First-principles data

## one P atom on a free-standing trigonal-prismatic (1H) WS₂ monolayer with one missing S in each face at the closest possible spacing, at the point of landing
r²SCAN+rVV10 results
harmonic frequency of the adsorbate's highest mode (frozen substrate): 378 1/cm
2nd highest harmonic wavenumber of the guest with the sheet frozen: 375 1/cm
3rd highest harmonic vibrational frequency of the guest (sheet fixed): 374 1/cm